Compound; Space group; System; Method; Maximum power factor per unit relaxation time (PF/τ) at 300 K [×10¹⁰ W/(m K² s)]; Maximum power factor per unit relaxation time (PF/τ) at 600 K [×10¹⁰ W/(m K² s)]; Maximum power factor per unit relaxation time (PF/τ) at 900 K [×10¹⁰ W/(m K² s)]
4H-SnS2; P63mc; holes; HSE06+SOC; 32; 68; 93